Relaxed structures from a DFT study of Ru substituting for Si at the coincidence interface of C54 TiSi2(001) with Ti-terminated TiN(111)

They can include metastable forms and reference structures, such as a clean host or a free molecule. Learned potentials proposed many of the starting structures, and made any amorphous part.

A periodic cell (N57RuSi83Ti118), relaxed in r2SCAN with the first 59 atoms held:
259
Lattice="11.873 4.1324 0 2.3153 12.3972 0 -0.4881 -0.3071 22.7451" pbc="T T T"
N 1.489 0.721 18.71
N 5.993 2.881 18.668
N 3.136 3.07 18.7
N 7.623 5.269 18.695
N 4.684 5.479 18.718
N 9.222 7.666 18.739
N 3.45 8.088 18.72
N 10.833 10.036 18.676
N 7.937 10.29 18.726
N 2.166 10.709 18.737
N 12.441 12.46 18.709
N 9.554 12.662 18.678
N 6.671 12.865 18.701
N 11.152 15.067 18.676
N 10.489 5.062 18.759
N 1.853 5.725 18.753
N 12.097 7.457 18.769
N 6.315 7.886 18.763
N 5.061 10.464 18.775
Ti 6.109 4.567 19.762
Ti 10.93 11.698 19.77
Ti 0.026 -0.016 19.913
Ti 4.564 2.109 19.883
Ti 1.655 2.391 19.912
Ti 8.968 4.285 19.94
Ti 7.717 6.919 19.888
Ti 4.81 7.104 19.927
Ti 12.232 9.164 19.925
Ti 9.324 9.356 19.869
Ti 3.497 9.743 19.923
Ti 8.077 11.992 19.931
Ti 5.141 12.143 19.874
Ti 12.467 14.15 19.894
Ti 9.672 14.332 19.906
Ti 3.227 4.673 19.955
Ti 10.572 6.721 20.025
Ti 1.941 7.447 19.95
Ti 6.492 9.552 20.028
Si 1.203 1.204 22.134
Si 3.486 2.709 22.093
Si 8.522 5.519 22.101
Si 6.182 6.657 22.086
Si 1.659 9.376 22.079
Si 10.833 9.557 22.088
Si 8.543 10.79 22.101
Si 3.856 11.013 22.117
Si 8.488 13.602 22.071
Si 10.798 15.091 22.109
Si 3.765 5.577 22.229
Si 1.316 6.602 22.236
Ti 6.071 3.892 22.257
Ti 1.279 3.96 22.319
Ti 10.782 3.991 22.339
Ti 3.899 8.213 22.34
Ti 8.494 8.15 22.325
Ti 6.212 12.269 22.303
Ti 10.915 12.4 22.256
Si 10.831 6.714 22.496
Si 6.184 9.599 22.482
Ti 5.428 2.268 1.521
Ti 12.563 14.66 1.535
Si 3.088 3.683 1.629
Si 7.868 3.665 1.59
Si 5.374 5.011 1.603
Ti 7.811 6.393 1.619
Si 3.041 9.12 1.637
Ti 10.19 10.53 1.6
Si 3.073 11.911 1.625
Si 7.854 11.883 1.646
Si 12.617 11.923 1.6
Si 5.357 13.284 1.598
Si 10.119 13.268 1.585
Ti 0.716 2.242 1.72
Si 10.139 5.04 1.689
Ti 3.059 6.397 1.683
Si 5.489 7.781 1.701
Si 10.182 7.788 1.722
Si 7.814 9.13 1.714
Si 12.508 9.138 1.688
Ti 5.4 10.555 1.701
Si 5.504 3.645 3.731
Si 10.241 11.945 3.744
Si 7.741 13.294 3.722
Si 12.504 13.291 3.747
Si 0.67 0.848 3.822
Ti 3.073 2.277 3.761
Si 0.74 3.668 3.803
Si 10.255 3.651 3.767
Si 3.045 5.007 3.79
Si 7.787 4.988 3.784
Ti 5.45 6.371 3.789
Ti 10.203 6.392 3.831
Si 3.099 7.796 3.789
Si 7.852 7.768 3.808
Si 5.412 9.14 3.801
Si 10.165 9.165 3.784
Ti 3.05 10.536 3.782
Ti 7.815 10.545 3.796
Ti 12.569 10.556 3.784
Si 5.455 11.96 3.797
Ti 10.163 14.665 3.754
Ti 8.995 12.628 5.849
Si 4.34 1.641 5.861
Si 1.872 2.944 5.929
Si 6.627 2.969 5.91
Ti 4.285 4.35 5.904
Ti 9.038 4.34 5.936
Si 1.899 5.709 5.917
Si 6.695 5.722 5.942
Si 4.225 7.081 5.885
Si 8.964 7.067 5.948
Ti 1.867 8.493 5.902
Ti 6.63 8.456 5.921
Ti 11.38 8.476 5.897
Si 9.031 9.846 5.896
Si 4.276 9.879 5.903
Si 6.586 11.22 5.894
Si 11.35 11.211 5.925
Ti 4.242 12.626 5.944
Si 11.409 14.01 5.919
Si 13.696 15.378 5.928
Si 11.452 5.735 5.962
Si 9.011 11.232 7.942
Si 4.316 5.754 8.034
Si 1.904 7.06 7.979
Si 11.294 7.117 8.036
Ti 4.28 8.481 7.994
Si 11.358 9.803 8.009
Si 1.91 9.888 8.033
Si 6.683 9.879 8.01
Ti 6.592 12.658 7.964
Si 9.078 13.981 7.993
Si 1.939 1.607 8.132
Si 4.243 2.987 8.058
Ti 1.852 4.34 8.07
Ti 6.643 4.346 8.141
Ti 11.441 4.368 8.146
Si 9.066 5.742 8.097
Si 6.591 7.085 8.102
Ti 8.981 8.487 8.08
Si 4.241 11.221 8.064
Ti 11.39 12.584 8.108
Si 11.318 15.339 8.096
Si 7.838 11.962 9.912
Ti 5.6 2.307 10.089
Ti 0.617 2.561 10.139
Ti 3.151 6.594 10.095
Si 3.135 9.244 10.061
Ru 12.651 10.165 10.067
Ti 5.559 10.632 10.111
Ti 10.152 10.571 10.115
Ti 7.816 6.318 10.175
Si 5.537 7.996 10.245
Ti 12.735 14.966 10.16
Si 3.052 3.484 10.316
Si 7.893 3.617 10.321
Si 5.172 5.063 10.333
Si 10.181 7.977 10.319
Si 7.855 9.132 10.345
Si 5.665 13.33 10.326
Si 10.245 5.19 10.353
Si 3.379 11.939 10.357
Si 10.013 13.134 10.361
Si 12.432 12.475 10.526
Ti 12.153 9.059 12.398
Ti 8.083 11.943 12.405
Ti 4.447 2.151 12.519
Ti 9.013 4.341 12.52
Ti 3.265 4.79 12.487
Ti 10.59 6.692 12.496
Ti 4.853 7.071 12.496
Ti 6.424 9.498 12.515
Ti 3.564 9.833 12.458
Ti 5.14 12.135 12.532
Ti 9.688 14.383 12.519
Ti -0.079 0.022 12.551
Ti 1.644 2.359 12.566
Ti 6.199 4.517 12.554
Ti 1.948 7.368 12.556
Ti 9.321 9.306 12.569
Ti 10.943 11.709 12.56
Ti 12.541 14.085 12.649
Ti 7.726 6.966 12.67
N 2.99 1.408 13.733
N 0.113 1.66 13.732
N 4.615 3.823 13.686
N 1.725 4.047 13.659
N 6.22 6.198 13.733
N 3.337 6.431 13.72
N 10.713 8.371 13.713
N 4.93 8.797 13.683
N 2.094 9.037 13.698
N 12.333 10.742 13.684
N 9.427 10.993 13.707
N 6.563 11.199 13.672
N 3.652 11.442 13.73
N 11.035 13.383 13.737
N 8.173 13.602 13.681
N 7.517 3.602 13.757
N 9.109 6.003 13.755
N 7.824 8.624 13.763
N 12.673 15.78 13.762
Ti 1.487 0.695 14.948
Ti 5.975 2.875 14.918
Ti 3.107 3.095 14.933
Ti 4.721 5.483 14.933
Ti 1.831 5.684 14.915
Ti 12.098 7.45 14.928
Ti 3.446 8.096 14.932
Ti 10.844 10.055 14.921
Ti 7.931 10.271 14.935
Ti 5.058 10.476 14.922
Ti 9.555 12.659 14.919
Ti 6.675 12.866 14.908
Ti 10.479 5.059 14.963
Ti 7.602 5.268 14.965
Ti 9.222 7.678 14.974
Ti 6.325 7.878 14.966
Ti 2.187 10.692 14.955
Ti 12.447 12.437 14.953
Ti 11.174 15.056 14.963
N -0.01 -0.017 16.234
N 4.481 2.143 16.196
N 1.603 2.375 16.218
N 8.993 4.335 16.229
N 6.095 4.544 16.205
N 3.212 4.762 16.208
N 10.609 6.721 16.234
N 7.72 6.943 16.239
N 4.825 7.155 16.223
N 1.956 7.367 16.211
N 12.215 9.111 16.212
N 9.326 9.327 16.221
N 6.44 9.543 16.23
N 3.571 9.759 16.225
N 10.936 11.713 16.204
N 8.05 11.937 16.205
N 5.184 12.146 16.212
N 12.565 14.115 16.227
N 9.67 14.323 16.201
Ti 2.983 1.427 17.486
Ti 0.115 1.659 17.527
Ti 7.491 3.606 17.467
Ti 4.591 3.824 17.469
Ti 1.723 4.044 17.513
Ti 9.105 5.997 17.521
Ti 6.204 6.219 17.487
Ti 3.337 6.422 17.503
Ti 10.725 8.384 17.507
Ti 7.815 8.601 17.528
Ti 4.949 8.829 17.529
Ti 2.058 9.041 17.5
Ti 12.334 10.777 17.477
Ti 9.438 10.981 17.462
Ti 6.559 11.204 17.51
Ti 3.683 11.432 17.496
Ti 11.061 13.391 17.47
Ti 8.183 13.602 17.472
Ti 12.685 15.788 17.516

A periodic cell (N57RuSi83Ti118), relaxed in r2SCAN with the first 59 atoms held:
259
Lattice="11.873 4.1324 0 2.3153 12.3972 0 -0.4881 -0.3071 22.7451" pbc="T T T"
N 1.489 0.721 18.71
N 5.993 2.881 18.668
N 3.136 3.07 18.7
N 7.623 5.269 18.695
N 4.684 5.479 18.718
N 9.222 7.666 18.739
N 3.45 8.088 18.72
N 10.833 10.036 18.676
N 7.937 10.29 18.726
N 2.166 10.709 18.737
N 12.441 12.46 18.709
N 9.554 12.662 18.678
N 6.671 12.865 18.701
N 11.152 15.067 18.676
N 10.489 5.062 18.759
N 1.853 5.725 18.753
N 12.097 7.457 18.769
N 6.315 7.886 18.763
N 5.061 10.464 18.775
Ti 6.109 4.567 19.762
Ti 10.93 11.698 19.77
Ti 0.026 -0.016 19.913
Ti 4.564 2.109 19.883
Ti 1.655 2.391 19.912
Ti 8.968 4.285 19.94
Ti 7.717 6.919 19.888
Ti 4.81 7.104 19.927
Ti 12.232 9.164 19.925
Ti 9.324 9.356 19.869
Ti 3.497 9.743 19.923
Ti 8.077 11.992 19.931
Ti 5.141 12.143 19.874
Ti 12.467 14.15 19.894
Ti 9.672 14.332 19.906
Ti 3.227 4.673 19.955
Ti 10.572 6.721 20.025
Ti 1.941 7.447 19.95
Ti 6.492 9.552 20.028
Si 1.203 1.204 22.134
Si 3.486 2.709 22.093
Si 8.522 5.519 22.101
Si 6.182 6.657 22.086
Si 1.659 9.376 22.079
Si 10.833 9.557 22.088
Si 8.543 10.79 22.101
Si 3.856 11.013 22.117
Si 8.488 13.602 22.071
Si 10.798 15.091 22.109
Si 3.765 5.577 22.229
Si 1.316 6.602 22.236
Ti 6.071 3.892 22.257
Ti 1.279 3.96 22.319
Ti 10.782 3.991 22.339
Ti 3.899 8.213 22.34
Ti 8.494 8.15 22.325
Ti 6.212 12.269 22.303
Ti 10.915 12.4 22.256
Si 10.831 6.714 22.496
Si 6.184 9.599 22.482
Ti 5.412 2.263 1.519
Ti 12.55 14.643 1.506
Si 3.069 3.677 1.629
Si 7.85 3.664 1.564
Si 5.358 5.016 1.598
Ti 7.793 6.4 1.592
Si 3.023 9.105 1.64
Ti 10.175 10.521 1.593
Si 3.057 11.888 1.619
Si 7.835 11.872 1.649
Si 12.6 11.904 1.592
Si 5.343 13.273 1.588
Si 10.101 13.256 1.563
Ti 0.701 2.229 1.708
Si 10.12 5.032 1.651
Ti 3.041 6.392 1.69
Si 5.47 7.78 1.719
Si 10.167 7.789 1.709
Si 7.8 9.133 1.706
Si 12.489 9.127 1.673
Ti 5.384 10.54 1.702
Ti 3.036 2.258 3.749
Si 5.439 3.644 3.726
Si 10.245 3.614 3.694
Si 7.699 4.999 3.706
Si 10.186 11.935 3.721
Si 7.696 13.282 3.72
Si 12.5 13.267 3.702
Ti 10.116 14.662 3.694
Si 0.634 0.829 3.79
Si 0.695 3.657 3.782
Si 2.995 4.993 3.796
Ti 5.383 6.373 3.808
Ti 10.149 6.377 3.777
Si 3.058 7.785 3.824
Si 7.761 7.77 3.776
Si 5.349 9.131 3.829
Si 10.117 9.162 3.774
Ti 3.02 10.517 3.796
Ti 7.766 10.533 3.798
Ti 12.527 10.545 3.766
Si 5.422 11.953 3.789
Ti 8.985 4.343 5.731
Si 8.932 7.14 5.842
Ti 8.946 12.596 5.844
Si 11.332 13.922 5.777
Si 4.296 1.607 5.874
Si 1.816 2.913 5.89
Si 6.592 2.944 5.861
Ti 4.233 4.326 5.919
Si 6.64 5.704 5.924
Si 11.38 5.717 5.88
Si 1.873 5.751 5.894
Ti 6.574 8.44 5.942
Ti 1.818 8.506 5.94
Ti 11.334 8.468 5.876
Si 8.978 9.844 5.9
Si 6.518 11.195 5.899
Si 11.291 11.222 5.867
Ti 4.171 12.594 5.915
Si 13.657 15.335 5.946
Si 4.172 7.091 5.968
Si 4.211 9.883 6.001
Si 11.284 15.326 7.696
Si 8.957 5.734 7.768
Ti 1.901 4.316 7.979
Ti 11.273 4.371 8.05
Si 1.768 7.123 8.046
Si 11.309 7.092 7.987
Si 6.58 9.864 8.035
Si 11.329 9.868 7.951
Si 8.922 11.204 7.967
Ti 6.505 12.609 7.994
Ti 11.283 12.591 8.04
Si 8.959 13.978 7.953
Si 1.891 1.603 8.066
Si 4.169 2.91 8.067
Ti 6.628 4.288 8.105
Si 4.31 5.729 8.092
Si 6.587 7.014 8.141
Ti 8.952 8.467 8.063
Si 4.083 11.312 8.097
Ti 4.227 8.469 8.158
Si 13.537 14.067 8.194
Si 12.435 9.047 9.914
Si 7.722 11.859 9.95
Ti 8.332 6.207 10.025
Ti 11.64 14.825 9.994
Ti 0.502 2.217 10.103
Ti 5.558 2.173 10.088
Ti 2.836 6.212 10.099
Ti 10.167 10.486 10.092
Ti 5.358 10.574 10.171
Ru 2.757 10.925 10.152
Si 2.875 3.467 10.343
Si 5.822 7.876 10.336
Si 5.013 4.888 10.403
Si 10.226 7.998 10.381
Si 7.9 9.198 10.391
Si 12.436 12.132 10.378
Si 9.913 12.916 10.432
Si 5.434 13.33 10.355
Si 10.583 4.606 10.517
Si 7.307 3.967 10.556
Si 3.281 8.608 10.56
Ti 12.175 9.09 12.39
Ti 8.135 11.935 12.422
Ti 4.459 2.145 12.546
Ti 8.973 4.33 12.54
Ti 3.267 4.766 12.545
Ti 10.594 6.633 12.498
Ti 7.692 6.977 12.545
Ti 4.789 7.128 12.52
Ti 1.981 7.39 12.545
Ti 12.611 14.116 12.506
Ti 9.71 14.385 12.507
Ti 0.021 -0.031 12.583
Ti 1.67 2.358 12.55
Ti 9.35 9.3 12.588
Ti 6.444 9.508 12.559
Ti 10.96 11.736 12.559
Ti 5.2 12.128 12.582
Ti 6.112 4.524 12.671
Ti 3.607 9.817 12.674
N 0.132 1.645 13.738
N 1.723 4.04 13.681
N 9.091 5.998 13.727
N 6.214 6.228 13.716
N 10.734 8.347 13.709
N 2.091 9.041 13.738
N 12.341 10.759 13.685
N 9.456 10.988 13.71
N 6.603 11.203 13.708
N 11.089 13.403 13.7
N 8.192 13.601 13.692
N 12.703 15.781 13.722
N 3.002 1.412 13.754
N 7.509 3.595 13.771
N 4.593 3.802 13.753
N 3.325 6.426 13.753
N 7.835 8.599 13.758
N 4.967 8.797 13.756
N 3.704 11.456 13.783
Ti 5.988 2.874 14.948
Ti 1.831 5.691 14.922
Ti 12.104 7.443 14.926
Ti 10.848 10.044 14.918
Ti 7.954 10.269 14.945
Ti 12.459 12.452 14.939
Ti 9.575 12.664 14.912
Ti 6.697 12.861 14.932
Ti 11.19 15.055 14.942
Ti 1.501 0.695 14.973
Ti 3.113 3.088 14.961
Ti 10.488 5.051 14.953
Ti 7.608 5.279 14.959
Ti 4.724 5.489 14.959
Ti 9.224 7.654 14.954
Ti 6.336 7.868 14.974
Ti 3.456 8.093 14.978
Ti 5.083 10.489 14.985
Ti 2.196 10.702 14.978
N -0.009 -0.013 16.243
N 4.488 2.141 16.213
N 1.602 2.379 16.234
N 8.996 4.335 16.221
N 6.102 4.546 16.217
N 3.211 4.764 16.221
N 10.61 6.716 16.227
N 7.73 6.941 16.239
N 4.831 7.157 16.241
N 1.952 7.37 16.22
N 12.217 9.106 16.213
N 9.338 9.318 16.219
N 6.459 9.537 16.246
N 10.948 11.714 16.197
N 8.07 11.934 16.207
N 5.197 12.153 16.239
N 12.567 14.117 16.22
N 9.686 14.323 16.202
N 3.576 9.761 16.251
Ti 2.985 1.425 17.494
Ti 0.112 1.658 17.529
Ti 7.495 3.607 17.468
Ti 4.593 3.824 17.479
Ti 1.721 4.045 17.517
Ti 9.106 5.996 17.516
Ti 6.21 6.218 17.49
Ti 3.336 6.421 17.512
Ti 10.726 8.384 17.506
Ti 7.823 8.599 17.526
Ti 4.955 8.828 17.544
Ti 2.057 9.042 17.506
Ti 12.334 10.775 17.477
Ti 9.444 10.982 17.465
Ti 6.568 11.204 17.518
Ti 3.684 11.435 17.511
Ti 11.065 13.392 17.469
Ti 8.19 13.602 17.476
Ti 12.685 15.789 17.515

A periodic cell (N57Si84Ti118), relaxed in r2SCAN with the first 59 atoms held:
259
Lattice="11.873 4.1324 0 2.3153 12.3972 0 -0.4881 -0.3071 22.7451" pbc="T T T"
N 1.489 0.721 18.71
N 5.993 2.881 18.668
N 3.136 3.07 18.7
N 7.623 5.269 18.695
N 4.684 5.479 18.718
N 9.222 7.666 18.739
N 3.45 8.088 18.72
N 10.833 10.036 18.676
N 7.937 10.29 18.726
N 2.166 10.709 18.737
N 12.441 12.46 18.709
N 9.554 12.662 18.678
N 6.671 12.865 18.701
N 11.152 15.067 18.676
N 10.489 5.062 18.759
N 1.853 5.725 18.753
N 12.097 7.457 18.769
N 6.315 7.886 18.763
N 5.061 10.464 18.775
Ti 6.109 4.567 19.762
Ti 10.93 11.698 19.77
Ti 0.026 -0.016 19.913
Ti 4.564 2.109 19.883
Ti 1.655 2.391 19.912
Ti 8.968 4.285 19.94
Ti 7.717 6.919 19.888
Ti 4.81 7.104 19.927
Ti 12.232 9.164 19.925
Ti 9.324 9.356 19.869
Ti 3.497 9.743 19.923
Ti 8.077 11.992 19.931
Ti 5.141 12.143 19.874
Ti 12.467 14.15 19.894
Ti 9.672 14.332 19.906
Ti 3.227 4.673 19.955
Ti 10.572 6.721 20.025
Ti 1.941 7.447 19.95
Ti 6.492 9.552 20.028
Si 1.203 1.204 22.134
Si 3.486 2.709 22.093
Si 8.522 5.519 22.101
Si 6.182 6.657 22.086
Si 1.659 9.376 22.079
Si 10.833 9.557 22.088
Si 8.543 10.79 22.101
Si 3.856 11.013 22.117
Si 8.488 13.602 22.071
Si 10.798 15.091 22.109
Si 3.765 5.577 22.229
Si 1.316 6.602 22.236
Ti 6.071 3.892 22.257
Ti 1.279 3.96 22.319
Ti 10.782 3.991 22.339
Ti 3.899 8.213 22.34
Ti 8.494 8.15 22.325
Ti 6.212 12.269 22.303
Ti 10.915 12.4 22.256
Si 10.831 6.714 22.496
Si 6.184 9.599 22.482
Ti 5.405 2.24 1.52
Ti 12.544 14.625 1.511
Si 7.845 3.64 1.568
Si 3.061 3.651 1.63
Si 5.351 4.991 1.596
Ti 7.787 6.375 1.598
Si 3.019 9.085 1.641
Ti 10.168 10.499 1.594
Si 3.052 11.869 1.623
Si 7.831 11.85 1.649
Si 12.593 11.887 1.591
Si 10.095 13.236 1.565
Si 5.336 13.251 1.592
Ti 0.694 2.205 1.713
Si 10.115 5.011 1.661
Ti 3.033 6.368 1.686
Si 5.463 7.757 1.712
Si 10.159 7.762 1.714
Si 7.793 9.109 1.707
Si 12.485 9.103 1.677
Ti 5.378 10.521 1.704
Si 5.442 3.614 3.725
Si 10.239 3.589 3.711
Si 7.711 4.966 3.717
Si 10.184 11.91 3.722
Si 12.491 13.248 3.704
Si 7.693 13.254 3.721
Ti 10.115 14.635 3.704
Si 0.638 0.802 3.807
Ti 3.035 2.23 3.753
Si 0.697 3.626 3.789
Si 2.997 4.966 3.79
Ti 5.39 6.341 3.796
Ti 10.155 6.348 3.795
Si 7.774 7.74 3.781
Si 3.057 7.753 3.809
Si 5.359 9.104 3.82
Si 10.12 9.135 3.776
Ti 3.017 10.49 3.796
Ti 7.766 10.506 3.799
Ti 12.527 10.521 3.766
Si 5.416 11.921 3.802
Ti 8.978 4.296 5.77
Ti 8.938 12.556 5.843
Si 11.336 13.895 5.803
Si 4.282 1.558 5.878
Si 1.803 2.86 5.898
Si 6.58 2.9 5.862
Ti 4.222 4.278 5.91
Si 1.86 5.691 5.891
Si 6.636 5.658 5.915
Si 11.383 5.667 5.921
Si 4.168 7.034 5.941
Si 8.927 7.078 5.864
Ti 1.809 8.445 5.909
Ti 6.575 8.396 5.933
Ti 11.326 8.424 5.877
Si 8.977 9.802 5.901
Si 6.514 11.148 5.908
Si 11.284 11.188 5.867
Ti 4.166 12.542 5.942
Si 13.627 15.292 5.949
Si 4.217 9.808 5.958
Si 8.973 5.689 7.823
Si 11.269 15.277 7.756
Si 11.314 9.837 7.946
Ti 1.892 4.269 7.986
Si 1.77 7.052 8.02
Si 11.318 7.065 7.998
Si 6.606 9.809 8.046
Si 8.918 11.168 7.967
Ti 6.489 12.562 7.997
Si 8.938 13.921 7.952
Si 1.866 1.527 8.111
Si 4.168 2.864 8.054
Ti 6.617 4.247 8.1
Ti 11.293 4.302 8.126
Si 4.296 5.679 8.081
Si 6.572 6.961 8.109
Ti 4.241 8.39 8.105
Ti 8.957 8.424 8.065
Si 4.082 11.158 8.101
Ti 11.291 12.558 8.056
Si 1.747 9.823 8.157
Si 12.423 9.052 9.911
Ti 8.19 6.203 10.042
Si 7.725 11.825 9.955
Ti 11.864 14.82 10.022
Ti 5.542 2.127 10.085
Ti 0.519 2.278 10.117
Ti 2.832 6.181 10.091
Ti 10.164 10.48 10.094
Ti 5.346 10.498 10.155
Si 2.883 3.446 10.349
Si 5.879 7.818 10.326
Si 5.015 4.812 10.363
Si 10.197 7.962 10.362
Si 7.904 9.171 10.379
Si 2.677 11.064 10.351
Si 12.472 12.084 10.37
Si 9.96 12.94 10.413
Si 5.446 13.291 10.354
Si 7.344 3.868 10.523
Si 10.496 4.797 10.519
Si 3.484 8.536 10.519
Ti 12.18 9.107 12.388
Ti 8.139 11.952 12.422
Ti 4.457 2.156 12.543
Ti 8.964 4.342 12.537
Ti 3.27 4.775 12.541
Ti 10.586 6.655 12.506
Ti 4.797 7.154 12.53
Ti 1.996 7.411 12.524
Ti 12.602 14.119 12.529
Ti 9.706 14.388 12.5
Ti -0.023 0.008 12.602
Ti 1.663 2.372 12.561
Ti 6.127 4.538 12.641
Ti 7.683 7 12.551
Ti 9.348 9.31 12.583
Ti 6.442 9.529 12.55
Ti 3.583 9.848 12.605
Ti 10.964 11.746 12.555
Ti 5.194 12.143 12.594
N 0.125 1.666 13.746
N 4.602 3.815 13.742
N 1.725 4.054 13.682
N 9.084 6.012 13.732
N 6.214 6.238 13.716
N 3.329 6.438 13.745
N 10.733 8.365 13.707
N 4.958 8.823 13.739
N 2.093 9.055 13.726
N 12.35 10.773 13.678
N 9.459 10.998 13.706
N 6.601 11.218 13.699
N 11.085 13.409 13.711
N 8.19 13.611 13.691
N 12.689 15.792 13.732
N 3.001 1.425 13.751
N 7.505 3.602 13.768
N 7.83 8.614 13.758
N 3.694 11.47 13.773
Ti 5.987 2.881 14.941
Ti 1.835 5.703 14.919
Ti 12.102 7.454 14.929
Ti 10.849 10.054 14.916
Ti 7.95 10.282 14.941
Ti 12.466 12.456 14.934
Ti 9.569 12.671 14.91
Ti 6.695 12.873 14.933
Ti 11.188 15.064 14.946
Ti 1.497 0.712 14.976
Ti 3.115 3.096 14.959
Ti 10.481 5.063 14.963
Ti 7.601 5.287 14.955
Ti 4.725 5.496 14.953
Ti 9.221 7.669 14.956
Ti 6.334 7.878 14.976
Ti 3.458 8.108 14.965
Ti 5.076 10.496 14.967
Ti 2.201 10.713 14.973
N -0.011 -0.007 16.243
N 4.488 2.148 16.213
N 1.603 2.385 16.234
N 8.992 4.34 16.223
N 6.1 4.552 16.215
N 3.212 4.771 16.218
N 10.608 6.725 16.229
N 7.726 6.948 16.237
N 4.83 7.164 16.237
N 1.954 7.375 16.216
N 12.218 9.115 16.211
N 9.337 9.326 16.217
N 6.454 9.545 16.241
N 3.575 9.767 16.245
N 10.951 11.722 16.194
N 8.068 11.939 16.207
N 5.194 12.157 16.233
N 12.567 14.123 16.22
N 9.684 14.328 16.201
Ti 2.985 1.428 17.495
Ti 0.112 1.661 17.53
Ti 7.494 3.61 17.468
Ti 4.593 3.827 17.477
Ti 1.722 4.048 17.515
Ti 9.104 5.999 17.515
Ti 6.209 6.222 17.489
Ti 3.337 6.426 17.51
Ti 10.726 8.387 17.506
Ti 7.822 8.602 17.526
Ti 4.953 8.831 17.541
Ti 2.056 9.043 17.502
Ti 12.334 10.779 17.476
Ti 9.444 10.985 17.463
Ti 6.568 11.206 17.518
Ti 3.683 11.437 17.507
Ti 11.064 13.394 17.469
Ti 8.189 13.604 17.475
Ti 12.685 15.791 17.517
